In4Ag5 (P-1), (001) surface, 8.8 Å thick layer by r²SCAN+D3(BJ) → E_vac − E_F 4.17 eV
Au2Nb (I4/mmm), niobium-site tungsten, sublattice concentration 1/9 by PBEsol → substitutional energy 1.17 eV
SnHgCu2Te4 (I-42m) by HISS+SOC → computed largest eigenvalue gap in the neighborhood of the Fermi level 0.536 eV, computed energy gap between occupied and unoccupied states 0.536 eV
In3SbS6 (P2_1/m) by HSE06 → computed largest eigenvalue gap in the neighborhood of the Fermi level 2.317 eV, computed energy gap between occupied and unoccupied states 2.317 eV